Calculated properties

Calculations on the (041) face of orthorhombic SrNiAl<sub>2</sub> in Cmcm (ISPIN = 1) with r²SCAN yield a surface energy γ of 1.0 J/m2. With r²SCAN, we obtain for the (100) face of tetragonal FeGa<sub>4</sub>Al in I4/mcm a surface energy γ of 1.1 J/m2. Calculations on the (001) face of monoclinic In<sub>31</sub>WTe<sub>16</sub>S<sub>32</sub> in Cm with r²SCAN+rVV10 (remark: may be polar) yield a surface energy γ of 0.5 J/m2. Calculations on the (101) face of tetragonal KAg<sub>7</sub>Ta<sub>4</sub>Nb<sub>4</sub>O<sub>24</sub> in I4mm with r²SCAN yield a surface energy γ of 1.1 J/m2. Calculations on the (010) face of orthorhombic Ni<sub>5</sub>GeO<sub>4</sub>(BO<sub>3</sub>)<sub>2</sub> in Pnma with r²SCAN+U yield a surface energy γ of 1.3 J/m2. With r²SCAN, we obtain for the (10-12) face of trigonal Ti<sub>9</sub>O<sub>2</sub>N<sub>4</sub> in P-3c1 a surface energy γ of 2.2 J/m2. Calculations on the (411) surface of V in Im-3m with r²SCAN yield a surface energy γ of 2.8 J/m2. Experimentally, V (bcc, Im-3m) has a mean surface energy of 2.5 J/m². With r²SCAN, we obtain for the (110) face of tetragonal manganese distannide (MnSn<sub>2</sub>) in I4/mcm a surface energy γ of 0.7 J/m2. With r²SCAN, we obtain for the (111) face of tetragonal CaSm<sub>2</sub>FeS<sub>5</sub> in I4/mcm a surface energy γ of 0.6 J/m2. Calculations on the (100) face of triclinic Bi<sub>6</sub>FeNb<sub>3</sub>O<sub>18</sub> in P1 with r²SCAN yield a surface energy γ of 0.9 J/m2. With r²SCAN, we obtain for the (210) face of tetragonal Hf<sub>4</sub>FeSn<sub>2</sub> in I4/mcm a surface energy γ of 1.5 J/m2. Calculations on the (011) surface of Pb2GeTe2Se2 in P21/m with r²SCAN+rVV10 yield a surface energy γ of 0.2 J/m2. With r²SCAN+rVV10, we obtain for the (110) face of tetragonal ordered Sn<sub>0.75</sub>Si<sub>0.25</sub> in P-4m2 a surface energy γ of 0.9 J/m2. With r²SCAN+rVV10, we obtain for the (112) face of tetragonal MnRh<sub>4</sub>In<sub>3</sub> in P4/mmm a surface energy γ of 1.9 J/m2. Calculations on the (44-1) face of monoclinic CaAu<sub>6</sub> in C2/c with r²SCAN yield a surface energy γ of 0.9 J/m2. With r²SCAN, we obtain for the (0001) face of hexagonal Tc<sub>3</sub>Co in P6<sub>3</sub>/mmc a surface energy γ of 2.6 J/m2. With r²SCAN, we obtain for the (30-2) face of monoclinic Ta<sub>3</sub>Nb<sub>2</sub>Ge<sub>4</sub> in P2<sub>1</sub>/c a surface energy γ of 1.7 J/m2. Calculations on the (100) face of tetragonal MnFePd<sub>6</sub> in P4/mmm with r²SCAN yield a surface energy γ of 1.8 J/m2. Calculations on the (001) surface of TlAc4Te3 in I4/mmm with r²SCAN+rVV10 yield a surface energy γ of 0.6 J/m2. With r²SCAN, we obtain for the (201) surface of Nd2HgO4 in C2/m a surface energy γ of 0.7 J/m2. With r²SCAN, we obtain for the (111) surface of YCu6O8 in Fm-3m a surface energy γ of 0.8 J/m2. With r²SCAN+rVV10, we obtain for the (100) surface of cubic Laves phase LaAl2 in Fd-3m a surface energy γ of 1.4 J/m2. With r²SCAN+rVV10, we obtain for the (110) surface of Sc5W2C7 in Cmmm a surface energy γ of 2.2 J/m2. Calculations on the (20-1) face of monoclinic La<sub>2</sub>IrGe<sub>2</sub> in C2/m with r²SCAN yield a surface energy γ of 0.7 J/m2. Calculations on the (101) face of tetragonal Si<sub>2</sub>BAs in I-42d with r²SCAN+rVV10 (remark: may be polar) yield a surface energy γ of 1.6 J/m2. Calculations on the (310) surface of Ba3SnO4 in Pmn21 with r²SCAN yield a surface energy γ of 0.4 J/m2. With r²SCAN, we obtain for the (211) face of tetragonal Rb<sub>3</sub>W<sub>2</sub>N<sub>5</sub> in I4<sub>1</sub> (remark: may be polar) a surface energy γ of 0.9 J/m2. With r²SCAN+rVV10, we obtain for the (21-31) face of rhombohedral La<sub>6</sub>WO<sub>12</sub> in R-3 a surface energy γ of 0.9 J/m2. With r²SCAN, we obtain for the (11-24) face of trigonal YGaTeO<sub>6</sub> in P-31c a surface energy γ of 1.3 J/m2. Calculations on the (11-20) face of hexagonal gadolinium indate with r²SCAN yield a surface energy γ of 1.0 J/m2. Calculations on the (001) surface of Rb16Hg7CrF32 in P4/mmm with r²SCAN yield a surface energy γ of 0.2 J/m2. Calculations on the (010) face of orthorhombic CaMg<sub>3</sub>Cu in Cmmm with r²SCAN yield a surface energy γ of 0.7 J/m2.